DFT-HSE06 run on RbLiI2 (space group Immm) finished: calculated VBM–CBM gap = 4.58 eV
DFT-HSE06 run on NbAl (space group Fd-3m), on the lattice of WAl finished: calculated VBM–CBM gap = 0.00 eV
rSCAN run on elpasolite Cs2NaYF6 (space group Fm-3m) finished: calculated VBM–CBM gap = 8.05 eV
GW (G0W0 from HSE06) run on SiSe2 (space group Ibam), at 8 GPa finished: calculated VBM–CBM gap = 2.23 eV; vs lab value: SiSe2 (phase not stated) at ambient pressure: band gap 2.4 eV
r2SCAN+SOC run on Cs2GeP2 (space group Ibam) finished: calculated VBM–CBM gap = 1.45 eV
DFT-PBEsol run on Ag2ZnGa (space group I-4m2) finished: calculated VBM–CBM gap = 0.00 eV
r2SCAN0 run on CsBi2F7 (space group Cmmm), at 2.5 GPa finished: calculated VBM–CBM gap = 5.92 eV
DD-RSH-CAM run on CuAlTe2 (space group I-42d) finished: calculated VBM–CBM gap = 2.43 eV; vs lab value: band gap 2.06 eV